transition-state theory on optB88-vdW//r2SCAN+rVV10 gives trimethylaluminium adsorbed on a full inhibitor layer of bis(dimethylamino)dimethylsilane (bound by SiMe2(NMe2)2 → SiC4H12N* + C2H6N*; 1.3 per nm²), less one molecule per cell, on pristine W(110) (at a gas pressure of 10 Pa, in a 1.48 nm² simulation cell) (remark: not checked against measurements; with estimated vibrations) a log10(θ) at adsorption-desorption equilibrium for the intact molecule, 250 °C, reactions ignored of 0.0.
hybrid DFT (HSE06) predicts that the point defect N(O) in θ-alumina [C2/m, no. 12] (global-minimum configuration found for each charge state) (remark: not checked against measurements) has a lowest eigenvalue of the elastic dipole tensor in charge state +1, with the Fermi level at the VBM (positive for lattice expansion) of -8.6 eV, a middle principal elastic dipole moment at charge +1, Fermi level at VBM (sign convention: positive expands the crystal) of 6.5 eV and a largest eigenvalue of the defect force-dipole tensor at charge +1, with the Fermi level at the valence band edge (positive when the defect expands the lattice) of 12.0 eV.
transition-state theory on optB88-vdW//r2SCAN+rVV10 gives the reaction HfCp(NMe2)3 → C11H22HfN3* + H* (by C-H scission; HfCp(NMe2)3 = (cyclopentadienyl)tris(dimethylamido)hafnium) at a full inhibitor layer of hexanethiol (bound by HexSH → C6H13S* + ½ H2; 5.7 per nm²) on pristine Ru(0001) (at a gas pressure of 10 Pa, in a 1.57 nm² simulation cell) (remark: not checked against measurements; from a constrained structure, not a true saddle; the inhibitors move aside, over an unknown barrier; with estimated vibrations) an Arrhenius activation energy of the surface reaction starting from the adsorbed state at 250 °C of 7.91 eV, a log10 of the rate constant from the adsorbed state in s⁻¹ at 250 °C of -67.8 and a log10 of the reactive sticking coefficient at 250 °C of -81.8.
rev-vdW-DF2//r2SCAN+rVV10 gives the reaction [C5HF6O2]* + Ru(tmm)(CO)3 → [C5HF6O2]Ru(tmm)(CO)2* + CO (Ru(tmm)(CO)3 = tricarbonyl(trimethylenemethane)ruthenium) at a full inhibitor layer of hexafluoroacetylacetone (enol) (bound by Hhfac + NH2* → C5HO2F6* + NH3; 1.7 per nm²), less one molecule per cell, on amorphous Si3N4 with 4.3 NH2 and 4.3 NH per nm² (1.16 nm² cell) (remark: not checked against measurements; its edge-sharing tetrahedra may be unusually reactive; one patch of a glass that a learned potential made; the slab has a lower form) a ΔETS (vs. separated reactants) of 1.30 eV, a ΔE‡ (from the adsorbed state) of 1.96 eV, a reaction energy from the separated reactants to the adsorbed products of 0.79 eV and an overall energy change of reaction from isolated reactants to isolated products of 0.99 eV.